CuTa (space group P2$_{1}$/m), on the lattice of TaRh; r²SCAN; computed band gap 0.0 eV
ZnPdSrAs$_{2}$ (space group I$\bar{4}$m2); PET-MAD-S 1.6 (machine-learned potential); V/N 21 Å^3/atom
V$_{2}$LuLaO$_{8}$ (space group I$\bar{4}$m2), -0.8% biaxial strain in the (100) plane; PBEsol (remark: doubtful); harmonic mean of the directional hole effective masses 1.512 m_e
W2FeB2 (space group P4/mbm); PBEsol (remark: doubtful); magnetocrystalline anisotropy energy (positive for an easy axis) 0.096 meV/atom; uniaxial magnetocrystalline anisotropy constant K$_{u}$ (positive for easy axis) 1.499 MJ/m³
Pb4CdS5 (space group R-3m); PBEsol; V/N 24 Å^3/atom
Pd$_{3}$S (space group Cmcm), +2% biaxial strain in the (010) plane; MACE-MPA-0 (machine-learned potential); V/N 16 Å^3/atom
ZnPd$_{3}$Sr$_{2}$Ge$_{4}$ (space group P$\bar{4}$m2); r²SCAN; length of lattice vector a 4.378 Å; unit-cell edge length c 10.36 Å; theoretical density 7.114 g/cm3; average nearest-neighbor distance 2.704 Å; shortest Ge–neighbor distance in the first coordination shell 2.534 Å; maximum distance from Ge to its first-shell neighbors 2.574 Å
Ga2Se3 (space group P61), +0.5% biaxial strain in the (10-10) plane; HSE06; computed minimum direct band gap 1.937 eV; strain energy E$_{s}$ 0.341 meV/atom; mean biaxial stress (tension positive) 0.328 GPa [experimental value: unstrained Ga2Se3 (α, sphalerite, F-43m): smallest direct gap = 2.1 eV]
IrErSi$_{3}$ (space group I4mm), +1.6% uniaxial strain along [001], other dimensions held; r²SCAN; D(E) averaged from about 0.2 eV below to about 0.2 eV above E$_{F}$ 1.106 states/eV per atom; spin polarization near E$_{F}$ -79.41 %; max. atomic spin moment m$_{s}$ 2.559 Bohr magnetons; strain energy E$_{s}$ 3.191 meV/atom; tension-positive uniaxial stress 3.826 GPa
orthorhombic FeSi$_{2}$; HSE06 (remark: doubtful); CBM effective mass 2.77 m_e
InCd$_{2}$CuS$_{4}$ (space group Cm); LDA; V/N 22 Å^3/atom
MnFe2PdNi2 (space group Pmmm), at 1.5 GPa; r²SCAN; net magnetization 0.0 Bohr magnetons per atom
NbSn$_{2}$HfS$_{8}$ (space group C2/m); HSE06; computed band gap 0.0 eV
U$_{3}$O$_{8}$ (space group Cmmm), +0.75% biaxial strain in the (010) plane; PBEsol; maximum distance from U to its first-shell neighbors 2.329 Å; ε$_{zz}$ (z normal to the (010) plane) -0.425 %
Al$_{4}$V$_{2}$Sc (space group I4/mmm), at 8 GPa; r²SCAN; V/N 15 Å^3/atom
Ni$_{3}$Pt$_{4}$Ru$_{2}$Fe$_{3}$ (space group P2/m); PBEsol (remark: not the ground state); D(E) averaged from about 0.4 eV below to about 0.4 eV above E$_{F}$ 1.194 states/eV per atom; spin polarization near E$_{F}$ -0.79 %; max. atomic spin moment m$_{s}$ 2.918 Bohr magnetons